Computed values

Ba2CuTeO6 (C2/m) was studied in revPBE (remark: it relaxed far from the starting structure), where its a equals 11.056 Å, its lattice parameter b equals 5.750 Å, its unit-cell parameter c equals 10.281 Å and its interaxial angle β equals 104.75 degrees.

KY(TeO3)2 (Pnma) (geometry optimized with r2SCAN) was studied in CAM-B3LYP, where its computed direct gap Eg^dir equals 7.24 eV.